First-principles data

intermetallic MgTiNb2 (P-3m1, no. 164)
functional: DFT-r2SCAN
density: 5.70 g/cc
energy above the lowest-energy combination of other phases: 41 meV per atom
atomisation energy per atom: 4.77 eV per atom
total density of states (TDOS) at E_F: 1.08 per eV per atom